Crystal; Symmetry; Functional; Calculated Eg (direct) [eV]
InAl5Sb6; C222, orthorhombic; LDA; 0.911
Zn2HfSiO6; R3, rhombohedral; HSE; 5.378